compound, system, method, remark, d(F–N) [Å], vertical position with respect to the top non-H surface atom prior to adsorption [Å]
RuAl(110) (clean surface), "F atom (bonded to N; one of 3 alike) of intact adsorbed NF3, at a coverage of 1.00/nm²", r²SCAN+rVV10, "at best metastable, as a reacted form is lower", 1.42, 2.9
pristine Mo(110), "F atom (bonded to N; one of 3 alike) of intact adsorbed NF3, at a coverage of 0.89/nm²", r²SCAN+rVV10, "at best metastable, as a reacted form is lower", 1.39, 3.1